{"compound": "SiOCH, modeled as methylated amorphous SiO₂ with 2.8 Si-CH₃ and 1.4 OH per nm²", "system": "reaction Ru(dmbd)(CO)3 → Ru(dmbd)(CO)2* + CO (Ru(dmbd)(CO)3 = tricarbonyl(2,3-dimethylbutadiene)ruthenium), 1.45 nm² supercell, gas pressure 10 Pa", "method": "transition-state theory on HSE06-D3(BJ)//r2SCAN+rVV10", "remark": "r2SCAN+rVV10 missed its lab check on sticking probabilities; one patch of a glass that a learned potential made; the slab may have a lower form", "Arrhenius activation energy of the reaction from the adsorbed state (250 °C) [eV]": 1.69, "log10 of the rate constant of the reaction from the adsorbed state in s⁻¹ (250 °C)": -3.1, "log10 of the reverse rate constant in s⁻¹ (250 °C)": 8.5, "log10 of the reaction probability per collision (250 °C)": -15.5}
{"compound": "clean (0001) facet of Ru", "system": "reaction [C4H9S]* + TiCl4 → Cl* + [C4H9S]TiCl3 at a full inhibitor layer of butanethiol (bound by BuSH → C4H9S* + ½ H2; 5.7 per nm²), 1.57 nm² supercell, gas pressure 10 Pa", "method": "transition-state theory on r2SCAN+rVV10", "remark": "not checked against measurements; from a constrained structure, not a true saddle; the top may be a constrained point on the way into the layer; with estimated vibrations", "Arrhenius activation energy of the reaction from the adsorbed state (250 °C) [eV]": 2.46, "log10 of the prefactor of the reaction from the adsorbed state in s⁻¹ (250 °C)": 12.1, "log10 of the rate constant of the reaction from the adsorbed state in s⁻¹ (250 °C)": -11.7, "log10 of the reaction probability per collision (250 °C)": -22.6}
{"compound": "amorphous Al2O3 with 7.2 OH per nm²", "system": "reaction Mo(CO)6 → Mo(CO)5* + CO at a full inhibitor layer of (dimethylamino)trimethylsilane (bound by SiMe3(NMe2) + H* → SiC3H9* + C2H7N; 2.7 per nm²), less one molecule per cell,, 1.11 nm² cell, gas at 10 Pa", "method": "transition-state theory on HSE06-D3(BJ)//r2SCAN+rVV10", "remark": "not checked against measurements; one patch of a glass that a learned potential made; the slab has a lower form; with estimated vibrations", "Arrhenius activation energy of the reaction from the adsorbed state (250 °C) [eV]": 1.27, "log10 of the rate constant of the reaction from the adsorbed state in s⁻¹ (250 °C)": -0.9, "log10 of the reverse rate constant in s⁻¹ (250 °C)": 4.4, "log10 of the reaction probability per collision (250 °C)": -11.2}
{"compound": "TiN(111), with a full layer of O in the places of the next N, and H on one O in three", "system": "reaction OH* + H2 → H* + H2O, 0.93 nm² cell, gas at 10 Pa", "method": "transition-state theory on optB88-vdW//r2SCAN+rVV10", "remark": "r2SCAN+rVV10 missed its lab check on barriers", "Arrhenius activation energy of the reaction from the adsorbed state (250 °C) [eV]": 2.72, "log10 of the rate constant of the reaction from the adsorbed state in s⁻¹ (250 °C)": -15.6, "log10 of the reverse rate constant in s⁻¹ (250 °C)": -2.8, "log10 of the reaction probability per collision (250 °C)": -28.3}